Computed values

According to r2SCAN+rVV10, the reaction Ti-O + NH3 → Ti-NH2 + H-O of one molecule with one Ti-O bond in amorphous TiO2 (at one 1.79 Å bond picked for a low product, with the attacked Ti bonded to 5 O, and the leaving O to 2 Ti at an angle of 138° to the bond, before the molecule comes) (remark: a learned potential made the glass) has a QTAIM charge of the attacked Ti center of 2.27 e and a leaving O Bader charge of -1.07 e. At the r2SCAN+rVV10 level, the reaction Ti-O + H2O → Ti-OH + H-O of one molecule with one Ti-O bond in non-crystalline SrTiO₃ (at one 1.76 Å bond picked for a low transition state, with the attacked Ti bonded to 5 O, and the leaving O to 1 Ti and 2 Sr at angles of 96° and 141° to the bond, with the molecule beside it, before it reacts) (remark: a learned potential made the glass; other bonds change too) shows a QTAIM charge of the attacked Ti center of 2.22 e, a leaving O Bader charge of -1.24 e, an atoms-in-molecules (AIM) net charge of the molecule's oxygen of -1.40 e and a Bader charge q(H) of the transferred atom of 0.66 e. According to r2SCAN+rVV10, the reaction Ti-O + H2O → Ti-OH + H-O of one molecule with one Ti-O bond in non-crystalline TiSi₂O₆ (at one 1.79 Å bond picked as typical, with the attacked Ti bonded to 4 O, and the leaving O to 1 Si and 1 Ti at an angle of 165° to the bond, at the transition state) (remark: a learned potential made the glass; other bonds change too; the attacked bond doesn't fully break) has a QTAIM charge of the attacked Ti center of 2.29 e, a leaving O Bader charge of -1.47 e, an atoms-in-molecules (AIM) net charge of the molecule's oxygen of -1.23 e and a Bader charge q(H) of the transferred atom of 0.67 e.